When the zirconium monosulfide(111) surface (space group P4/nmm) (S termination above Zr) is calculated with r2SCAN, the electron work function is 3.11 eV.

When the Bi3TeS2(0001) surface (space group P-3m1) (S termination above Bi) is calculated with r2SCAN+rVV10, the electron work function is 5.24 eV.

When the Hf4CoP(100) surface (space group P4/mcc) (Hf termination above Hf and Co) is calculated with r2SCAN, the electron work function is 3.62 eV.

We ran r2SCAN on the (10-10) surface of WCo3 (space group P-6m2) (ending in WCo over 2 Co) and found that its electron work function is 4.57 eV.

We ran r2SCAN on the (100) surface of ZrNbCo2 (space group P21/m) (ending in ZrNb over 2 Co) and found that its electron work function is 3.94 eV.

We ran r2SCAN on the Sc4PSe2S(001) surface (space group P2/m) (a half layer of Se termination above 2 Sc) and found that its electron work function is 4.65 eV.

We ran r2SCAN on the Fe2MnGe(111) surface (space group P4/mmm) (Fe2MnGe termination above Fe2MnGe) and found that its electron work function is 4.45 eV.

When the LuCoC(103) surface (space group P42/mmc) (a half layer of Co termination above Lu) is calculated with r2SCAN, the electron work function is 3.77 eV.

We ran r2SCAN on the Fe5Si2B(100) surface (space group I4/mcm) (Fe termination above Si) and found that its electron work function is 4.64 eV.

We ran r2SCAN on the SrMo6S8(11-20) surface (space group R-3) (S termination above S) and found that its electron work function is 5.22 eV.

When the Ca2AuZn(100) surface (space group Amm2) (CaAu termination above CaZn) is calculated with r2SCAN, the electron work function is 2.96 eV.

When the ZrNi4Zn(100) surface (space group F-43m) (2 Ni termination above Zr) is calculated with r2SCAN, the electron work function is 4.69 eV.